formula & symmetry & case & method & electron mobility μ_e along the most favorable axis, from full electron–phonon matrix elements [cm²/(V s)] & basal-plane electron mobility (tetragonal, trigonal or hexagonal crystal) [cm²/(V s)] & electron mobility along [001] (tetragonal) or [0001] (trigonal or hexagonal) [cm²/(V s)] & product of the electron mobility and the 3/2 power of the relative DOS effective mass [cm²/(V s)] & electron momentum relaxation time [fs] & abs(S) at n_e = 10¹⁸ cm⁻³ (same model) [uV/K] \\
\hline
germanium disulphide (GeS2) & I-42d & carriers: electrons & PBEsol, with HSE06's band energies & 19 & 12 & 19 & 46 & 9 & 540 \\
ordered Mg0.75Hg0.25Te & I-42m & carriers: electrons & PBEsol, with HSE06's band energies & 420 & 420 & 340 & 30 & 43 & 250 \\